Simulation summary

BiCdTlCl6 (P312, No. 149); MACE-MPA-0 (machine-learned potential); G_VRH 5.39 GPa; VRH Young's modulus 14.35 GPa; elastic stiffness constant C11 27.64 GPa; elastic stiffness constant C12 14.82 GPa; elastic stiffness constant C13 9.73 GPa; elastic stiffness constant C33 14.08 GPa
CaP4 (P21/c, No. 14); GGA-PBEsol; G_VRH 22.17 GPa; VRH Young's modulus 58.11 GPa; Poisson's ratio νH in the Hill approximation 0.311; polycrystalline longitudinal elastic wave velocity vl 5.783 km/s; vt (polycrystal) 3.031 km/s
ZnRh2Ru (P4/mmm, No. 123); MACE-MPA-0 (machine-learned potential); G_VRH 105.0 GPa; VRH Young's modulus 271.6 GPa; elastic stiffness constant C11 406.5 GPa; elastic stiffness constant C12 101.5 GPa; elastic stiffness constant C13 171.5 GPa; elastic stiffness constant C33 277.8 GPa
ZnPrMg (P-62m, No. 189); PET-OMat-S (machine-learned potential); G_VRH 15.95 GPa; VRH Young's modulus 42.89 GPa; elastic stiffness constant C11 61.05 GPa; elastic stiffness constant C12 33.94 GPa; elastic stiffness constant C13 41.22 GPa; elastic stiffness constant C33 58.52 GPa
Ni3IrSc2 (R-3m, No. 166); PET-OMat-S (machine-learned potential); G_VRH 64.95 GPa; VRH Young's modulus 171.1 GPa; elastic stiffness constant C11 240.3 GPa; elastic stiffness constant C12 111.9 GPa; elastic stiffness constant C13 108.5 GPa; elastic stiffness constant C33 266.1 GPa
Al6PAs5 (P-4m2); GFN1-xTB (tight binding); G_VRH 29.30 GPa; VRH Young's modulus 76.82 GPa; elastic stiffness constant C11 114.6 GPa; elastic stiffness constant C12 33.59 GPa; elastic stiffness constant C13 55.27 GPa; elastic stiffness constant C33 92.68 GPa
Al2B6N5P3 (P3m1, No. 156); PET-OMAD-S (machine-learned potential); G_VRH 128.1 GPa; VRH Young's modulus 318.3 GPa; elastic stiffness constant C11 340.2 GPa; elastic stiffness constant C12 143.0 GPa; elastic stiffness constant C13 80.76 GPa; elastic stiffness constant C33 592.1 GPa
CsSbS2 (R-3m, No. 166); MACE-MPA-0 (machine-learned potential); G_VRH 18.27 GPa; VRH Young's modulus 47.42 GPa; elastic stiffness constant C11 62.75 GPa; elastic stiffness constant C12 23.24 GPa; elastic stiffness constant C13 26.70 GPa; elastic stiffness constant C33 74.04 GPa
Sc3Y5O4 (C2, No. 5); MACE-MPA-0 (machine-learned potential); G_VRH 43.69 GPa; VRH Young's modulus 113.0 GPa; highest Gamma-point phonon wavenumber of the calculated cell 389.6 1/cm; mixing energy relative to Sc2O and Y2O in the I41/amd structure 49.82 meV/atom; Poisson's ratio νH in the Hill approximation 0.293; polycrystalline longitudinal elastic wave velocity vl 5.560 km/s
C11b PdZr2; GGA-PBEsol; G_VRH 52.11 GPa; VRH Young's modulus 138.5 GPa; elastic stiffness constant C11 210.3 GPa; elastic stiffness constant C12 98.79 GPa; elastic stiffness constant C13 111.0 GPa; elastic stiffness constant C33 162.2 GPa
In4NiCoCa2 (Amm2, No. 38); MACE-MPA-0 (machine-learned potential); G_VRH 31.01 GPa; VRH Young's modulus 77.38 GPa; Poisson's ratio νH in the Hill approximation 0.248; polycrystalline longitudinal elastic wave velocity vl 3.859 km/s; vt (polycrystal) 2.235 km/s; θD from elastic constants 263.7 K
potassium tellurite (Cc, No. 9); MACE-MPA-0 (machine-learned potential); G_VRH 10.65 GPa; VRH Young's modulus 27.04 GPa; Poisson's ratio νH in the Hill approximation 0.270; polycrystalline longitudinal elastic wave velocity vl 3.164 km/s; vt (polycrystal) 1.776 km/s; θD from elastic constants 213.9 K
Ti3VC2Ga2 (P3m1); MACE-MPA-0 (machine-learned potential); G_VRH 93.92 GPa; VRH Young's modulus 233.8 GPa; elastic stiffness constant C11 280.0 GPa; elastic stiffness constant C12 95.22 GPa; elastic stiffness constant C13 93.85 GPa; elastic stiffness constant C33 249.0 GPa
PtPd3Ti2Zr2Si4 (Fmm2, No. 42); PET-OMat-S (machine-learned potential); G_VRH 61.24 GPa; VRH Young's modulus 160.2 GPa; highest Gamma-point phonon wavenumber of the calculated cell 327.7 1/cm; mixing energy relative to ZrTiPt2Si2 and ZrTiPd2Si2 in the P-4m2 structure 2.032 meV/atom; Poisson's ratio νH in the Hill approximation 0.308; polycrystalline longitudinal elastic wave velocity vl 5.624 km/s
Mo2TaTi (Fm-3m, No. 225); PET-OMAD-S (machine-learned potential); G_VRH 34.39 GPa; VRH Young's modulus 97.19 GPa; elastic stiffness constant C11 259.8 GPa; elastic stiffness constant C12 149.6 GPa; elastic stiffness constant C44 24.84 GPa; Poisson's ratio νH in the Hill approximation 0.413
Ir2BaBP (I4mm, No. 107); SevenNet-l3i5 (machine-learned potential); G_VRH 49.05 GPa; VRH Young's modulus 130.0 GPa; elastic stiffness constant C11 253.5 GPa; elastic stiffness constant C12 111.5 GPa; elastic stiffness constant C13 71.71 GPa; elastic stiffness constant C33 152.5 GPa
Al3PtNbTi (Amm2, No. 38); PET-OMat-S (machine-learned potential); G_VRH 74.56 GPa; VRH Young's modulus 189.9 GPa; Poisson's ratio νH in the Hill approximation 0.274; polycrystalline longitudinal elastic wave velocity vl 5.734 km/s; vt (polycrystal) 3.200 km/s; θD from elastic constants 422.3 K
AlB3P4 (Cm, No. 8); GGA-PBEsol; G_VRH 100.7 GPa; VRH Young's modulus 241.2 GPa; highest Gamma-point phonon wavenumber of the calculated cell 725.3 1/cm; mixing energy relative to BP and AlP in the P63mc structure 242.4 meV/atom; Poisson's ratio νH in the Hill approximation 0.198; estimated Vickers hardness (empirical correlation) 15.20 GPa
Nb3TaBC3 (Cm, No. 8); PET-OMat-S (machine-learned potential); G_VRH 115.7 GPa; VRH Young's modulus 303.8 GPa; highest Gamma-point phonon wavenumber of the calculated cell 621.1 1/cm; Poisson's ratio νH in the Hill approximation 0.313; polycrystalline longitudinal elastic wave velocity vl 6.712 km/s; vt (polycrystal) 3.501 km/s
K2Bi2O5 (P1); GGA-PBEsol; G_VRH 14.74 GPa; VRH Young's modulus 37.10 GPa; highest Gamma-point phonon wavenumber of the calculated cell 602.6 1/cm; Poisson's ratio νH in the Hill approximation 0.259; polycrystalline longitudinal elastic wave velocity vl 2.896 km/s; vt (polycrystal) 1.652 km/s
AlHf4N2Te (P-6m2, No. 187); MACE-MPA-0 (machine-learned potential); G_VRH 78.49 GPa; VRH Young's modulus 200.5 GPa; elastic stiffness constant C11 231.4 GPa; elastic stiffness constant C12 74.92 GPa; elastic stiffness constant C13 123.1 GPa; elastic stiffness constant C33 261.8 GPa
LaInSe2 (R-3m); PET-OMat-S (machine-learned potential); G_VRH 17.88 GPa; VRH Young's modulus 45.53 GPa; elastic stiffness constant C11 59.13 GPa; elastic stiffness constant C12 18.55 GPa; elastic stiffness constant C13 23.43 GPa; elastic stiffness constant C33 51.82 GPa
MgCaRb2As2 (P-4m2, No. 115); GGA-PBEsol; G_VRH 14.56 GPa; VRH Young's modulus 36.55 GPa; elastic stiffness constant C11 52.93 GPa; elastic stiffness constant C12 11.32 GPa; elastic stiffness constant C13 14.98 GPa
SrCaAuSb (F-43m); MACE-MPA-0 (machine-learned potential); G_VRH 18.77 GPa; VRH Young's modulus 48.34 GPa; elastic stiffness constant C11 76.19 GPa; elastic stiffness constant C12 18.82 GPa; elastic stiffness constant C44 14.04 GPa; Poisson's ratio νH in the Hill approximation 0.288